First-principles data

DFT-r2SCAN run on PtAl2 (space group Fm-3m), fluorite-type structure, in tension along [221], other stresses relaxed (remark: past the first instability in r2SCAN) finished: volume change (at 12.5% tensile strain) = 3.2 %, volume change (at 15% tensile strain) = 3.7 %, volume change (at 17.5% tensile strain) = 4.0 %, volume change (at 18.8% tensile strain) = 4.1 %, volume change (at 20% tensile strain) = 4.1 %, volume change (at 22.5% tensile strain) = 4.8 %
DFT-PBEsol run on Co (space group P63/mmc), in tension along [10-10], other stresses relaxed finished: volume change (at 1% tensile strain) = 0.4 %, volume change (at 2.5% tensile strain) = 1.1 %, volume change (at 5% tensile strain) = 2.3 %, volume change (at 7.5% tensile strain) = 3.6 %, volume change (at 10% tensile strain) = 4.9 %